Calculated properties

formula; space group; case; method; strain-induced change in total energy [meV per atom]; axial stress under uniaxial loading (tensile positive) [GPa]
alpha-quartz silicon(IV) oxide; P3221; +2% uniaxial strain along [1-100]; GGA-PBE; 1.252; 1.527